First-principles data

Within r2SCAN+SOC, intermetallic La<sub>3</sub>Hg<sub>2</sub> (I4/mmm) is found to have a formation energy of -0.52 eV/atom. Within r2SCAN, Ga<sub>2</sub>PSb (C2/m) (remark: doubtful: it includes the strain energy of another functional's geometry) is found to have a formation energy of 0.01 eV/atom. indium gallium aluminum antimonide (In<sub>2</sub>GaAlSb<sub>4</sub>) (I-4) was studied in PET-OMat-S+D3(BJ) (machine-learned potential), where its formation energy equals -0.05 eV/atom. Within r2SCAN+rVV10, intermetallic MgYFe<sub>4</sub> (F-43m) is found to have a formation energy of 0.08 eV/atom. Within MS-B86bl, intermetallic LaGa<sub>4</sub> (I4/mmm) is found to have a formation energy of -0.56 eV/atom. Rb<sub>2</sub>BiSbO<sub>4</sub> (C2) was studied in r2SCAN+D3(BJ)-ATM (remark: doubtful: it includes the strain energy of another functional's geometry), where its formation energy equals -1.58 eV/atom. intermetallic TiPdAg<sub>2</sub> (Pmmn) was studied in MACE-MPA-0 (machine-learned potential), where its formation energy equals -0.19 eV/atom. hafnium zirconium boride (HfZrB<sub>2</sub>) (Amm2) was studied in r2SCAN, where its formation energy equals -0.75 eV/atom. Within HSE06, lanthanum platinum magnesium nitride (La<sub>2</sub>PtMgN) (P4/mmm) is found to have a formation energy of -0.95 eV/atom. Within HSE06, MgSbS<sub>2</sub>Br (C2/m) is found to have a formation energy of -0.98 eV/atom. tungsten vanadium carbide (WV<sub>3</sub>C<sub>4</sub>) (Pmm2) was studied in r2SCAN+SOC, where its formation energy equals -0.17 eV/atom. cesium potassium gold chloride (Cs<sub>2</sub>K<sub>2</sub>AuCl<sub>3</sub>) (P4/mmm) was studied in BEEF-vdW, where its formation energy equals -1.68 eV/atom. GeAs<sub>2</sub>Te<sub>4</sub> (R-3m) was studied in r2SCAN+rVV10, where its formation energy equals 0.00 eV/atom. Within r2SCAN+rVV10, SrCaPt2Zn (Imm2) is found to have a formation energy of -0.85 eV/atom. Within r2SCAN+rVV10, Zr5Al (Cmmm) is found to have a formation energy of -0.18 eV/atom. Within PBEsol, intermetallic AuAl (Pnma) is found to have a formation energy of -0.43 eV/atom. Experiment gives AuAl (β) a formation enthalpy of -77.4 kJ/mol, or -0.401 eV/atom. sodium thallium telluride (NaTlTe<sub>2</sub>) (P-6m2) was studied in r2SCAN, where its formation energy equals -0.55 eV/atom. Within r2SCAN, tantalum tungsten nitride (TaW<sub>3</sub>N<sub>4</sub>) (Cmm2) is found to have a formation energy of -0.46 eV/atom. Within LDA, calcium silver selenide (CaAg<sub>2</sub>Se<sub>2</sub>) (P-3m1) is found to have a formation energy of -0.84 eV/atom. Within optPBE-vdW, NbWSSe<sub>3</sub> (P3m1) is found to have a formation energy of -0.77 eV/atom. intermetallic Ti<sub>3</sub>TaIn<sub>2</sub> (P-3m1) was studied in PBEsol, where its formation energy equals -0.17 eV/atom. Within SevenNet-0 (machine-learned potential), BaAlGeF (P4/nmm) is found to have a formation energy of -1.72 eV/atom. InGa<sub>3</sub>TeSe<sub>3</sub> (Cm) was studied in LDA, where its formation energy equals -0.44 eV/atom. Within LDA, cobalt thallium silicide (CoTlSi) (P2<sub>1</sub>/m) is found to have a formation energy of -0.02 eV/atom.